Ti_Al substitution at the Σ5 (210)[001] STGB in Cu3Au-type Al$_3$Sc, solute coverage of 2.68 nm⁻² by r²SCAN → nearest-neighbor Ti-Al distance (shortest) 2.75 Å, nearest-neighbor Ti-Sc distance (shortest) 2.96 Å, additional expansion perpendicular to the boundary plane vs. the clean boundary 0.06 Å
CH$_3$C(N)NC(CH$_2$)CH$_2$O on the (111) surface of copper by rev-vdW-DF2 (remark: this method missed its lab check) → ΔE$_{form}$ (ref. CH$_4$(g), H$_2$O(g), NH$_3$(g), H$_2$(g)) 6.93 eV
amorphous multicomponent oxide with In, Ga and Zn cations in a mole ratio of 1:1:2, O atom (bonded to 1 Ga and 2 Zn; 2.98 Å from the defect) at an O vacancy holding one H (charge +1; as H on metal; the missing O was bonded to 2 Ga and 1 Zn; nearest metals Ga at 1.8 Å, Ga at 2.1 Å, Ga at 3.2 Å, Zn at 3.4 Å and Zn at 3.4 Å) by r²SCAN (remark: not checked against measurements; a learned potential made the glass; includes a lasting rearrangement of the glass; without the cell's charged background, about 0.2 eV higher per unit of positive charge; with the core hole its sign may differ) → O 1s binding energy shift without final-state effects, relative to the O average in the defect-free film -0.23 eV, initial-state ΔBE(O 1s) vs. the same atom without the defect 0.27 eV
a-InZnO (In:Zn = 2:1), H atom (neighbours Zn at 1.76 Å (which has 3 O), In at 1.84 Å (5 O); nearest O at 2.59 and 2.60 Å) at an O vacancy holding one H (charge +1; as H on metal; the missing O was bonded to 3 In and 1 Zn; nearest metals Zn at 2.2 Å, In at 2.2 Å, In at 2.3 Å, In at 2.3 Å and Zn at 3.4 Å) by LAK on r2SCAN geometries (remark: such values missed their lab check, which had only other elements; a learned potential made the glass) → ²H quadrupole coupling constant C_Q 0.065 MHz, EFG asymmetry parameter η 0.23